{"formula": "Ti6AgBi2", "sg": "P-62m", "xc": "r2SCAN", "energy of formation [eV per atom]": -0.04}
{"formula": "Ir1 Lu1 Sn1", "sg": "#189", "xc": "r2SCAN", "bulk modulus [GPa]": 136}
{"formula": "Al11 Cu1 La1", "sg": "#12", "xc": "r2SCAN", "theoretical band gap [eV]": 0.00}
{"formula": "C2 La1 Li1 N4", "sg": "#11", "xc": "r2SCAN + SOC", "valence spin splitting [meV]": 0.00, "valence spin splitting coefficient α [eV Å]": 0.00, "conduction spin splitting [meV]": 0.00, "conduction spin splitting coefficient α [eV Å]": 0.00}